When the Fe(Ga)–Be(Ga) pair in wurtzite GaN (charge -1, spin 5/2, about C1 symmetry, nucleus: Ga with 4 N at 1.93 to 1.97 Å, 3.12 Å from the atom with the most spin, mean of 2 alike) is calculated with r2SCAN on HSE06 geometries, the ⁶⁹Ga quadrupolar coupling constant C_Q is -7.94 MHz and the Voronoi atomic spin population ρ is 0.013 electrons.
We ran DD-PBE0 on HSE06 geometries on Tc on Ga's site in beta-Ga2O3 (space group C2/m) (charge +3, spin 1/2, on the Ga site with 4 O at a mean 1.84 Å, about Cs symmetry, nucleus: Ga with 6 O at 1.91 to 2.20 Å, 3.49 Å from the atom with the most spin, mean of 2 alike) and found that its ⁶⁹Ga quadrupolar coupling constant C_Q is 22.2 MHz and its Voronoi atomic spin population ρ is 0.000 electrons.